Computed values

formula  system  method  remark  lowest removal energy found among the sites, with any ligands supplied by the surface [eV]
HCl-loaded (1.0 per nm²) GaN(10-10) with one NH2 bound to each top Ga and one H bound to each top N  removal of one surface atom as NH3(g), surface unit cell of 0.99 nm²  HSE06//r2SCAN+rVV10  not checked against measurements; an upper bound  0.22